DFT results

According to r2SCAN + SOC + Boltzmann transport with a constant mean free path, SrCu2As2 (I4/mmm) (r2SCAN structure) (remark: not checked against measurements) has an orbital MR (B ⊥ I, Bλ = 100 T nm, three-axis average) of 0.92 %, an orbital MR (B ⊥ I, Bλ = 1000 T nm, three-axis average) of 30 %, a longitudinal orbital magnetoresistance Δρ/ρ at Bℓ = 100 T nm, averaged over three axes of 0.25 % and a longitudinal orbital magnetoresistance Δρ/ρ at Bℓ = 1000 T nm, averaged over three axes of 7.4 %.
At the RPBE//rev-vdW-DF2 level, TiCl on the Si/Ti-terminated C54 TiSi2(131) surface (a < b < c setting) (remark: the same calculation in rev-vdW-DF2 missed its lab check) shows a formation energy with Ti(s), HCl(g) and H2(g) as reference states of -2.01 eV.
At the rev-vdW-DF2 on r2SCAN+rVV10 geometries level, one H2O molecule in a-Si:H with C_H = 10 at.% (simulation cell: H12Si108) (remark: not checked against measurements; a learned potential made the glass; for the intact gas, which may also react with the glass) shows an incorporation energy at the lowest-energy site (relative to the isolated gas species, negative if bound, median of 5 supercells) of -0.48 eV.
At the r2SCAN+rVV10//rev-vdW-DF2 level, the reaction SiHOCH(CH2N(CH3)2)(CH3)* → dmap* + SiH* on Si-terminated NiSi2(111) (dmap: 1-dimethylamino-2-propoxide) (remark: the same calculation in rev-vdW-DF2 missed its lab check) shows an ETS − EIS, with the adsorbed reactant as initial state of 0.20 eV.
At the binary-encounter-Bethe (BEB) theory on Hartree-Fock orbitals with an ωB97M-V threshold level, gaseous Rh(OH)2 (name: dihydroxorhodium) (remark: not checked against measurements; Hartree-Fock's electronic state may differ from DFT's) shows a maximum of the total ionization cross section σ_ion(E) for electron collisions of 8.38 Å² and an E(σ_max) for electron-impact ionization of 92 eV.
According to DFT (LDA), monoclinic P21/c HfO2 with 3.12% anion-site N doping and 1.56% of O sites vacant for charge compensation (σ = 0, Hf32O61N2 supercell) has an average clamped static dielectric constant of 17.4, a smallest eigenvalue of the static εr tensor at zero strain change of 14.7, an intermediate principal value of the clamped static dielectric tensor of 18.2 and an ε_max^S (static, largest principal value) of 19.4.
According to ωB97M-V//ωB97X-D3(BJ), the gas-phase dissociation IrCp(C2H4)⁺ → Ir(C2H4) + Cp⁺ (remark: not checked against measurements) has an energy of dissociation at 0 K of 5.36 eV.
According to r2SCAN-D4//ωB97X-D3(BJ), the Zr(OH)3 + Cl⁺ + 2e⁻ channel in the electron ionization of gas-phase ZrCl(OH)3 (remark: not checked against measurements) has a reaction threshold energy from thermochemistry at 0 K of 18.17 eV.
According to r2SCAN+rVV10, the reaction TaCl5 → TaCl4* + Cl* at a full inhibitor layer of butanethiol (bound by BuSH → C4H9S* + ½ H2; 5.9 per nm²) on clean (110) facet of Mo (1.54 nm² supercell) (remark: not checked against measurements; its electronic state is in doubt; the inhibitors move aside, over an unknown barrier; the top may be a constrained point on the way into the layer) has an apparent activation energy relative to the separated reactants of 2.32 eV.
At the DFT-r2SCAN level, a regular Si-Si bond with added H near the interface of nitrided SiO2 on Si(001) (Si side of interface 1, d = 1.2 Å) (remark: one site in one model; the same calculation in HSE06 missed its lab check) shows a +1/-1 CTL with respect to the VBM of Si of 0.58 eV.
At the HSE06 + Boltzmann transport with a constant mean free path level, orthorhombic SrZn5 (#62) (r2SCAN-relaxed structure, b < c < a) (remark: not checked against measurements) shows an orbital MR (B ⊥ I, Bλ = 100 T nm, three-axis average) of 5.4 %, an orbital MR (B ⊥ I, Bλ = 1000 T nm, three-axis average) of 93 %, a longitudinal orbital magnetoresistance Δρ/ρ at Bℓ = 100 T nm, averaged over three axes of 3.0 % and a longitudinal orbital magnetoresistance Δρ/ρ at Bℓ = 1000 T nm, averaged over three axes of 38 %.
According to HSE06 on r2SCAN geometries, a Ga atom (with a share of the trapped electrons; neighbours O at 1.87, 1.88 and 1.98 Å; nearest metal Ga at 2.53 Å; 1.46 Å from the defect) at an O vacancy (charge 0; the missing O was bonded to 2 Ga and 1 Zn; nearest metals Ga at 1.4 Å, Ga at 1.5 Å, Zn at 2.8 Å, In at 2.9 Å and In at 3.4 Å) in non-crystalline InGaZnO4 (remark: such values missed their lab check; a learned potential made the glass; includes a lasting rearrangement of the glass) has a ⁷¹Ga quadrupolar coupling constant C_Q of 16.1 MHz and an asymmetry parameter of the nuclear quadrupole interaction of 0.75.
According to r2SCAN+rVV10, the ligand transfer Cl* + HCOOH → HCOO* + HCl, which hands HCOO to a top Ni atom (originally bonded to 5 Cl) on (10-14) NiCl2 surface (1.44 nm² surface cell) has an interatomic O-Ni distance in the activated complex (bond made by the reaction) of 1.99 Å, an interatomic H-Cl distance in the activated complex (bond made by the reaction) of 1.31 Å, a hydrogen-oxygen distance in the transition-state geometry, for the bond that breaks of 1.91 Å, a Cl–Ni distance at the saddle point, shorter of two bonds broken by the reaction of 2.58 Å, a Cl-Ni interatomic distance at the saddle point, longer of two bonds the reaction breaks of 2.71 Å and a ν_imag of the transition state (lower bound) of 192 cm⁻¹.
According to ωB97M-V//r2SCAN+rVV10, the reaction [C4H9S]* + HfCl4 → Cl* + [C4H9S]HfCl3 at a full inhibitor layer of butanethiol (bound by BuSH + OH* → C4H9S* + H2O; 3.3 per nm²) on amorphous HfO2 surface with an OH density of 6.7 nm⁻² (1.19 nm² supercell) (remark: not checked against measurements; from a constrained structure, not a true saddle; one patch of a glass that a learned potential made; the products lie above the transition state) has an apparent activation energy relative to the separated reactants of -0.57 eV.
According to HISS, Zn in an interstitial position in diamond-cubic Ge (#227) (spin state with total moment 0 μB for defect charge +2 and 1 μB for defect charge +1) (remark: such values missed their lab check) has a relaxation energy in charge state +2, from the equilibrium geometry of charge state +1 of 0.01 eV, a Huang–Rhys factor in charge state +2, starting from the geometry of charge state +1 of 0.67, a 1D effective phonon energy ħΩ, charge +2, +2/+1 CCD of 20 meV, a relaxation energy in charge state +1, from the equilibrium geometry of charge state +2 of 0.01 eV, a Huang–Rhys factor in charge state +1, starting from the geometry of charge state +2 of 0.66 and a 1D effective phonon energy ħΩ, charge +1, +2/+1 CCD of 20 meV.
According to HSE06 + Boltzmann transport with a constant mean free path, NiPdGe (P4/nmm) (r2SCAN structure) (remark: the same calculation in r2SCAN missed its lab check; the mean Hall coefficient's sign depends on the scattering that is assumed) has a weak-field ordinary Hall coefficient at 295 K with the magnetic field along the a axis of -7.76 ×10⁻¹⁰ m³/C, a low-field ordinary RH (295 K, H ∥ c) of -2.11 ×10⁻¹⁰ m³/C and an ordinary Hall coefficient R0 in the weak-field limit at 295 K, averaged over directions (negative for electron-like carriers) of -5.88 ×10⁻¹⁰ m³/C.
At the r2SCAN on a learned potential's geometries level, an additional H atom in a-Ni50Zr50 (mean value for the set of cells) (remark: a learned potential made the glass; too high, as those sites weren't relaxed in DFT) shows a median energy of its other sites above the most stable of 0.60 eV.
According to DFT-r2SCAN, 4H-SiC (P63mc) with Al on 1.56% of the Si sites (7.6×10²⁰ cm⁻³) (periodic array of neutral dopants, site beside 4 C (hexagonal), at the undoped r2SCAN lattice, site symmetry 3m, no spin-orbit coupling) (remark: the same calculation in HSE06 missed its lab check; another form is close in energy, and other methods may prefer it) has a calculated dopant-induced band-gap change ΔEg between host-derived band edges of -0.024 eV.
At the ωB97M-V//ωB97X-D3(BJ) level, the gas-phase dissociation WCl5(SMe2)⁺ → WCl4(SMe2)⁺ + Cl (remark: not checked against measurements; far from the other functionals) shows an energy of dissociation at 0 K of 1.96 eV.
At the DFT-PBEsol level, rutile-structured TiO2 ((001) film, 50% of the mismatch with RuO2 accommodated elastically, space group P42/mnm) (remark: not checked against measurements) shows a strain energy relative to the unstrained cell of 13.4 meV per formula unit, a mean biaxial stress (negative if compressive) of -5.2 GPa and an in-plane biaxial strain (tensile positive) of -1.38 %.
At the DFT-PBEsol level, Mn on Al's site in NiAl (Pm-3m) (remark: not checked against measurements) shows a ΔEf relative to the most stable Mn site (Ni-rich limit set by E_f = 0 for a native defect) of 0.00 eV, a ΔEf relative to the most stable Mn site (Al-rich limit set by E_f = 0 for a native defect) of 0.87 eV and a defect formation energy relative to the lowest-energy Mn site, with chemical potentials halfway between their extremes of 0.00 eV.
At the scalar-relativistic CCSD(T) level, an isolated pair of neutral He atoms (lowest electronic state found, relative to the separate atoms) (remark: the same calculation in r2SCAN missed its lab check on noble gases' repulsion below 80 eV) shows an interaction energy ΔE_int at 1.3 Å of 1.155 eV, an interaction energy ΔE_int at 1.4 Å of 0.755 eV, an interaction energy ΔE_int at 1.5 Å of 0.491 eV, an interaction energy ΔE_int at 1.6 Å of 0.316 eV, an interaction energy ΔE_int at 1.8 Å of 0.128 eV and an interaction energy ΔE_int at 2 Å of 0.049 eV.
At the r2SCAN-D4//ωB97X-D3(BJ) level, electron-impact ion-pair formation from gas-phase SiF2(NH2)2 giving SiF(NH2)2⁺ and F⁻ (remark: not checked against measurements) shows a reaction threshold energy from thermochemistry at 0 K of 10.05 eV.
According to LAK on r2SCAN geometries, a Ga atom (neighbours O at 1.77, 1.80 and 1.88 Å; nearest metal Ga at 2.87 Å; 1.7 Å from the defect) at an O vacancy (charge +1; the missing O was bonded to 3 Ga; nearest metals Ga at 1.7 Å, Ga at 1.9 Å, Ga at 2.2 Å, Ga at 3.4 Å and Ga at 3.5 Å) in amorphous mixed oxide of indium, gallium and zinc in the atomic proportions 1:3:2 (remark: not checked against measurements; a learned potential made the glass; the isotropic part lacks core polarization; this form is never the stable one in HSE06) has a ⁶⁹Ga Fermi-contact hyperfine constant of 340 MHz, a ⁶⁹Ga hyperfine tensor principal component with the smallest absolute value of 301 MHz, a ⁶⁹Ga hyperfine principal value (intermediate in magnitude) of 303 MHz and a principal ⁶⁹Ga hyperfine coupling constant of largest magnitude of 418 MHz.